Relaxed structures from a DFT study of a free-standing (101) film of 8 cation layers cut from polar orthorhombic (Pca21) ZrO2; polar axis c, with 3 HCl taken up on each face per 37 Å² cell

They can include metastable forms, forms that only their symmetry keeps from distorting, and reference structures, such as a clean host or a free molecule. Many lattices were held, and may come from another functional. Learned potentials proposed many of the starting structures, and made any amorphous part.

A film (6 Cl, 6 H, 32 O and 16 Zr atoms), relaxed in r2SCAN+rVV10:
60
Lattice="5.0622 0 0 0 7.3253 0 0 0 31.8" pbc="T T F"
Cl 0.875 0.196 6.987
Cl 2.708 3.342 7.217
H 0.381 5.456 7.207
H 4.336 4.292 7.372
O 0.202 4.573 7.597
H 4.276 2.245 8.315
Cl 3.38 6.692 8.686
O 4.891 2.196 9.082
Zr 1.31 3.843 9.347
Zr 1.125 0.34 9.44
O 2.224 1.99 9.742
O 0.704 5.705 10.023
O 3.07 4.211 10.427
Zr 3.752 2.161 11.05
O 0.009 0.539 11.236
Zr 3.896 5.88 11.166
O 0.426 3.405 11.33
O 2.568 0.143 11.36
O 2.985 2.672 12.83
O 0.042 5.698 12.821
Zr 1.312 0.054 13.029
O 2.577 5.444 12.995
Zr 1.239 3.819 13.162
O 0.499 1.84 13.639
O 3.064 0.339 14.193
Zr 3.798 5.692 14.704
Zr 3.798 2.134 14.808
O 5.06 4.004 14.88
O 0.547 6.795 15.016
O 2.533 3.818 15.071
O 0.002 1.864 16.457
O 3.077 6.21 16.515
O 2.528 1.678 16.653
Zr 1.264 3.547 16.719
Zr 1.267 7.314 16.828
O 0.53 5.343 17.337
O 3.014 3.842 17.905
Zr 3.768 1.86 18.37
O 0.047 0.241 18.53
Zr 3.846 5.623 18.503
O 0.437 3.023 18.697
O 2.574 7.297 18.714
O 2.94 2.248 20.196
O 0.025 5.559 20.179
O 2.531 5.141 20.312
Zr 1.365 7.127 20.371
Zr 1.229 3.506 20.474
O 0.512 1.467 21.08
O 3.176 7.298 21.575
O 4.751 3.688 21.76
Zr 3.646 5.318 22.098
Zr 3.864 1.825 22.201
O 2.36 3.455 22.447
Cl 0.776 6.36 22.875
H 1.734 3.364 23.207
O 2.817 1.033 24.013
H 2.835 0.066 24.225
Cl 0.162 2.429 24.288
Cl 3.317 5.431 24.558
H 3.116 1.489 24.813
